Computed values

Compound, Space group, Case, Functional, Remark, Result
Cd1 S1 Se1 Zn1, "Pm, no. 6", "(010)-oriented surface, 6.0-Å-thick slab", vdW-DF-cx, doubtful: it includes the strain energy of another functional's geometry, surface energy 0.53 J/m²
CrCo2Ge Heusler alloy, -, -, HSE06, -, density of states within about 0.2 eV of the Fermi level 0.291 states/eV per atom; spin polarisation near the Fermi level 66.53 %; largest spin moment on one atom 2.337 μB
La2NiCuO6, -, "(11-20) film, about 11 Å thick, with S for the outermost O", LDA, -, density of states within about 0.2 eV of the Fermi level 0.372 states/eV per atom
Ga3 Pt1 Zr4, "Pmm2, no. 25", "Pd_Pt, substituted fraction x = 1/4", LDA, -, density of states within about 0.4 eV of the Fermi level 0.758 states/eV per atom